Calculated properties

Q: What does r2SCAN meta-GGA give for InGaAsSb [Pmm2]?
A: The E_f is -0.28 eV/atom.

Q: What does PBE+D3(BJ) give for the tin carbide SnC [P6₃/mmc]?
A: The E_f is 1.31 eV/atom.

Q: What does optB88-vdW give for In4AlN5 [R3m]?
A: The E_f is -0.40 eV/atom.

Q: What does MACE-MPA-0 (machine-learned potential) give for the barium gold phosphide BaAu₄P₂ [R3̄m]?
A: The E_f is -0.23 eV/atom.

Q: What does DFT-LDA give for TiPt2PdSi4 [Pm]?
A: The E_f is -0.65 eV/atom.

Q: What does r2SCAN meta-GGA give for TaSTe [P6̄m2] (remark: doubtful: it includes the strain energy of another functional's geometry)?
A: The E_f is -0.72 eV/atom.

Task: estimate the DFT-LDA result for Sc₂BN₃ [C2/m].
Answer: E_f -1.23 eV/atom

Task: estimate the optB88-vdW result for the sodium chromium oxide Na₂CrO₂ [Immm] (remark: doubtful: it includes the strain energy of another functional's geometry).
Answer: E_f -1.62 eV/atom

Q: What does DFT (PBE) give for NiMo [P4/mmm]?
A: The E_f is 0.00 eV/atom.

Q: What does PBE+D2 give for Ge₃Si₃N₈ [R3̄m] (remark: doubtful: it includes the strain energy of another functional's geometry)?
A: The E_f is -0.51 eV/atom.

Task: estimate the r2SCAN meta-GGA result for the scandium aluminum nitride ScAlN₂ [Cm] (remark: doubtful: it includes the strain energy of another functional's geometry).
Answer: E_f -1.69 eV/atom

Q: What does DFT (PBEsol) give for the magnesium cadmium zinc sulfide MgCd₂ZnS₄ [P3m1]?
A: The E_f is -0.85 eV/atom.

Task: estimate the DFT (PBE) result for InSbO₂S₂ [Cmmm].
Answer: E_f -0.70 eV/atom

Task: estimate the RPBE result for the lanthanum cadmium silicide La₂CdSi [Amm2].
Answer: E_f -0.46 eV/atom

Q: What does LAK give for Ta₃AlC₂ MAX phase (remark: doubtful: it includes the strain energy of another functional's geometry)?
A: The E_f is -0.64 eV/atom.

Task: estimate the DFT (PBEsol) result for SbNbSe4 [Cmmm].
Answer: E_f -0.30 eV/atom